Calculated properties

compound  symmetry  system  theory  remark  result
Pt5Ag3  Amm2  -  EAM (force field)  -  volume 15.2 Å³ per atom
Sn2BiGaSe2S3  Cm  -  HSE06  -  calculated band gap 1.00 eV
ZrCo$_2$Al  #123  P4/mmm-type order, 67% pairs of dissimilar atoms  MACE-MPA-0 (machine-learned potential)  -  volume 13.9 Å³ per atom
Al6N5Sb  R3  -  PBEsol  -  bulk modulus 144 GPa
Fe2Pd  P-3m1  -  r²SCAN  -  density of states within about 0.2 eV of the Fermi level 0.859 states/eV per atom; spin polarisation near the Fermi level -68.38 %; largest spin moment on one atom 3.249 μB
MnRuZnGa  F-43m  spins parallel  PBEsol  -  density of states within about 0.4 eV of the Fermi level 0.485 states/eV per atom; spin polarisation near the Fermi level -29.84 %; largest spin moment on one atom 3.067 μB
MnFe$_5$Cd$_4$  #123  -  PBEsol  doubtful; without LO-TO splitting  highest zone-center phonon frequency 231 cm⁻¹
AlInS2  R3m  -  LDA  -  elastic constant C44 32.95 GPa; Poisson's ratio (Hill average) 0.251; longitudinal speed of sound in a polycrystal 5.131 km/s; transverse speed of sound in a polycrystal 2.959 km/s; elastic Debye temperature 364.2 K
YNbIr2Sb2  Pmn21  -  PBEsol  -  hole mass (harmonic mean over directions) 0.793 m_e
Pb$_3$Si$_{13}$  #160  under an applied pressure of 6 GPa  PBEsol  -  density of states within about 0.4 eV of the Fermi level 0.181 states/eV per atom
C$_6$H$_{10}$S$_6$  #5  under an applied pressure of 6 GPa  r²SCAN+D3(BJ)  -  mean electron effective mass 1.47 electron masses
ScAlO$_3$  #167  -  HSE06  -  calculated band gap 5.80 eV